Y$_{4}$PdZn$_{2}$Al (10$\bar{1}$0) (space group R$\bar{3}$m), slab thickness = 5.7 Å by DFT (LDA) → work function Φ 2.77 eV
Sn$_{2}$PtSe$_{6}$ (space group R$\bar{3}$), 2D sheet, 1-layer by DFT (LDA) → m$_{e}$* 0.58 m_0
Rb3RhH6 (space group Fm-3m), Ba substituting for Rb (6-fold site), 1 in 12 by DFT (LDA) (remark: doubtful) → net magnetic moment of the simulation cell (spin only) 0.000 Bohr magnetons, largest atomic spin magnetic moment 0.000 Bohr magnetons
Ta$_{3}$Nb$_{4}$Mn (110) (space group P4/mmm), slab thickness = 11.3 Å by HISS (remark: doubtful: the cells may be in different spin or electronic states, so their differences needn't come from the stated change) → work function Φ 4.77 eV
RbGaF$_{3}$ (space group P$\bar{1}$) by DFT (LDA) (remark: doubtful: it includes the strain energy of another functional's geometry) → formation enthalpy -2.69 eV atom⁻¹
CdZn$_{2}$STe$_{2}$ (space group C222) by DFT-r2SCAN → a-axis length 4.224 Å, cell length b 7.237 Å, cell length c 9.704 Å
Nb$_{3}$Al$_{5}$ (space group P4/mmm), Ge$_\text{Al}$ (next to 6 Al and 6 Nb), substituted fraction x = 1/20 by DFT-HSE06 → density of states within about 0.4 eV of the Fermi energy 0.354 states/eV per atom
tetragonal Co2TmGe2 (space group #139), (100) face, 3.9-Å-thick slab by DFT-PBEsol → magnetic moment per atom 0.48 μB/atom
CaCoS$_{2}$O$_{8}$ (space group C2/m) by PBEsol+DMFT → largest long-lived d-shell local moment in the paramagnetic state 2.878 Bohr magnetons, maximum equal-time d-shell moment 2.900 Bohr magnetons
Li$_{2}$O (001) (space group P4$_{2}$/mnm), slab thickness = 18.4 Å by HISS → CBM depth below vacuum 1.22 eV
ScPdAuAg (100) (space group I$\bar{4}$m2), slab thickness = 6.0 Å by DFT-PBEsol → surface formation energy 1.61 J/m^2
Ti$_{2}$Mn$_{2}$NiRuAl$_{2}$ (space group P$\bar{4}$m2) by MACE-MPA-0 (machine-learned potential) → V/N 13.4 Å^3/atom
CaMgAu$_{2}$, film with its surfaces parallel to the (10$\bar{1}$0) planes, ~9 Å thick, indexed on the ordered crystal's axes, outermost Au replaced by Cu by DFT-PBEsol → density of states within about 0.2 eV of the Fermi energy 0.453 states/eV per atom
Pt$_{2}$Zn$_{4}$AlSi, film with its surfaces parallel to the (11$\bar{2}$0) planes, ~10 Å thick, indexed on the ordered crystal's axes, outermost Pt replaced by Pd by DFT-PBEsol → work function Φ 4.77 eV
Cs$_{2}$MnSe$_{2}$ (space group Ibam) by r2SCAN+rVV10 (remark: not the ground state) → theoretical largest energy gap near the Fermi level 2.040 eV, theoretical gap between the highest occupied and lowest unoccupied levels 2.040 eV
Ni5Cu7 (space group P3m1) by EAM (force field) → arithmetic mean of the Voigt and Reuss shear moduli 62.51 GPa, Young's modulus E in the Hill approximation 162.7 GPa, c$_{11}$ 246.3 GPa, c$_{12}$ 113.5 GPa, c$_{13}$ 67.26 GPa, c$_{33}$ 242.4 GPa
AuInSn (space group Cm), Sn$_\text{i}$ (q = 0), 36 atoms per supercell, pure elements as reference by r2SCAN+rVV10 → formation energy 1.89 eV
MgSc$_{3}$Au$_{2}$ (110) (space group P4/mmm), slab thickness = 9.7 Å by DFT-HSE06 → theoretical energy band gap 0.00 eV
GeHfO$_{3}$ (space group R3m) by SevenNet-0 (machine-learned potential) → formation enthalpy -2.56 eV atom⁻¹
Hf$_{6}$CoZn$_{2}$ (space group P$\bar{6}$2m), Nb$_\text{Hf}$ (13-fold site), 8.33% Nb doping by DFT-r2SCAN → density of states within about 0.4 eV of the Fermi energy 1.046 states/eV per atom
In$_{3}$SeF$_{7}$ (space group P3m1), 2D sheet, 2-layer stack by HSE06+D3 (remark: doubtful) → valence band maximum below the vacuum level 8.02 eV
Ca2Ni4InSb3 (space group P-4m2), neutral Ni vacancy (site 1 of 3), 30-atom cell, from the pure elements by DFT-r2SCAN → formation energy 0.29 eV
Zr$_{4}$Sb$_{2}$AsP (11$\bar{2}$0) (space group P$\bar{3}$m1), slab thickness = 9.6 Å by PET-MAD-S 1.6 (machine-learned potential) → surface formation energy 1.55 J/m^2
ScZrRu2 (space group Fm-3m), (110) surface, 4.5 Å film by SevenNet-0 (machine-learned potential) → surface formation energy 1.54 J/m^2